DFT results

inward transport of N at the Si-terminated hexagonal MoSi₂(101̄1) surface, weakest-bound N_ads of 4 per cell (5.6 atoms nm⁻²), starting in the first 2.15 Å below the surface and ending 2.15–4.3 Å below it, both at minimum-energy sites, coadsorbates staying on the surface by rev-vdW-DF2 + harmonic transition-state theory (remark: not checked against measurements; the layer reconstructs the surface, and other reconstructions may be lower; metastable, as a structure with another adatom moved lies lower; a lower route may have been missed) -> log10 of the rate coefficient in 1/s at 200 °C -9.9, log10 of the rate coefficient in 1/s at 300 °C -5.9, log10 of the rate coefficient in 1/s at 400 °C -3.1
α-AlF3(01-12) with one added AlF3 unit, ligand transfer F* + Al(CH3)3 → CH3* + AlF(CH3)2, which hands CH3 to the added Al atom (originally bonded to 5 F; already with 2 CH3 in place of as many F), 1.92 nm² cell by HSE06-D3(BJ)//r²SCAN+rVV10 (remark: not checked against measurements; other bonds change too) -> energy of the adsorbed product state with respect to the separated reactants -1.06 eV
In-on-Hf substitutional defect near the amorphous HfO₂/amorphous InGaZn₄O₇ heterointerface, interface 2, depth 2.0 Å into a-HfO₂, 8 oxygen neighbors by TASK (remark: one site in one model; shallow levels aren't counted; includes a wider rearrangement of the stack) -> preferred charge state for a Fermi level at the valence band top of amorphous InGaZn₄O₇ 0.00 e, q(EF = E_CBM), a-InGaZn₄O₇ -1 e
InAl3As4 (space group P-43m), interstitial Ru, an ordered alloy by HSE06 hybrid DFT (remark: a lower state may be missing; less sure for a partly filled d or f shell; this method missed its lab check) -> trap level Et − Ev (2+/+) 0.41 eV, trap depth Ec − Et (2+/+) 1.74 eV, trap level Et − Ev (+/0) 0.86 eV, trap depth Ec − Et (+/0) 1.29 eV
V_Ga in the near-interface region of an amorphous SiO₂/amorphous InGaZnO₄ heterostructure, distance from interface 1 into the amorphous InGaZnO₄: 2.6 Å by HSE06 hybrid DFT (remark: one site in one model; a metastable level; includes a wider rearrangement of the stack; this method missed its lab check) -> Et − Ev (+1/0), a-InGaZnO₄ 1.35 eV, Et − Ev (-2/-3), a-InGaZnO₄ 1.42 eV
monoclinic HfO2 (space group P21/c), Si on Hf's site next to a vacancy of O, on the O site with 3 Hf neighbours at a mean 2.08 Å, net spin 1 μB at charge +1 and 0 μB at charge 0, in a metastable form at charge 0 by HISS + one-dimensional multiphonon theory with HSE06 coupling (remark: one charge is never the lowest (negative U); near or past the s-wave limit, so it only shows fast capture; such values missed their lab check badly, and real capture can be far faster) -> σn (direct multiphonon, 300 K, q = +1) 6.3e-13 cm²
bare 4H-SiC(11-20), recoil ejection of Si from the surface, kick along the outward normal to the Si atom, which has 3 Si-C bonds to the surface and lies 0.23 Å below the highest atom, 1.07 nm² cell at 0 K by r2SCAN meta-GGA -> mean silicon-carbon bond length to the surface before the kick 1.79 angstrom
a-InGaZnO (In:Ga:Zn = 1:1:4), Zn atom (bonded to 4 O; 3.64 Å from the defect) at an O vacancy with one H 3.4 Å away (charge -1; as H on metal; the missing O was bonded to 1 Ga and 2 Zn; the metals nearest to the vacant site are Zn at 1.6 Å, Zn at 1.7 Å, Zn at 2.1 Å, Zn at 2.2 Å and Zn at 3.3 Å) by r2SCAN meta-GGA (remark: not checked against measurements; a learned potential made the glass; it may ionize in a larger cell; metals trap two of the electrons, and in HSE06 such forms are almost never as stable as charge +1; includes a lasting rearrangement of the glass; without the cell's charged background, about 0.2 eV higher per unit of positive charge; with the core hole its sign may differ) -> Zn 1s binding energy shift in the initial-state approximation, relative to the Zn mean in the pristine film 0.16 eV, Zn 1s binding energy shift in the initial-state approximation, relative to the same atom without the defect -0.16 eV
a-InGaZnO (In:Ga:Zn = 2:3:1), In atom (bonded to 5 O at 2.05 to 2.23 Å), quenched structure 8, no defects by r²SCAN with semicore states (remark: such values missed their lab check, which had only other elements; a learned potential made the glass) -> ¹¹⁵In NQCC (C_Q) 374 MHz
the reaction AlH3(N(CH3)3)* → AlH3* + N(CH3)3* on Al/Sc-terminated Al3Sc(111) precovered with 3.0 (Cp) per nm², 2.03 nm² cell by harmonic transition-state theory on r²SCAN+rVV10//rev-vdW-DF2 (remark: the same calculation in rev-vdW-DF2 missed its lab check on clean surfaces' barriers; the surface itself rearranges; may include a further rebuilding of the surface; no saddle was found on the path; may be too fast, as any rise to the separated fragments isn't counted) -> base-10 logarithm of the forward reaction rate constant in s⁻¹ at 200 °C 7.1, base-10 logarithm of the forward reaction rate constant in s⁻¹ at 300 °C 8.3, base-10 logarithm of the forward reaction rate constant in s⁻¹ at 400 °C 9.2
wurtzite AlN (space group P63mc), Re on Al's site, charge +3, spin 1/2, about Cs symmetry, nucleus: Al with 4 N at 1.85 to 2.01 Å, 3.22 Å from the atom with the most spin, mean of 2 alike by r²SCAN on HSE06 geometries (remark: the isotropic part lacks core polarization) -> ²⁷Al Fermi contact coupling A_iso 8.07 MHz, ²⁷Al anisotropic hyperfine constant b (A∥ = a + 2b) 1.15 MHz
a-InGaZnO (In:Ga:Zn = 3:1:1), In atom (bonded to 5 O; to 6 O without the defect; 2.28 Å from the defect) at an O vacancy with one H 2.8 Å away (charge -1; as H on metal; the missing O was bonded to 3 In; the metals nearest to the vacant site are In at 1.6 Å, In at 1.8 Å, In at 2.3 Å, In at 3.2 Å and Ga at 3.6 Å) by r2SCAN meta-GGA (remark: not checked against measurements; a learned potential made the glass; it may ionize in a larger cell; metals trap two of the electrons, and in HSE06 such forms are almost never as stable as charge +1; without the cell's charged background, about 0.2 eV higher per unit of positive charge; with the core hole its sign may differ) -> In 1s binding energy shift in the initial-state approximation, relative to the In mean in the pristine film 0.25 eV, In 1s binding energy shift in the initial-state approximation, relative to the same atom without the defect 0.67 eV